formula & symmetry & method & minimum optical phonon frequency ω_min at the Γ point (imaginary modes negative) [cm⁻¹] \\
\hline
Pd₂B & No. 58 & hybrid DFT (HSE06) & 98.99 \\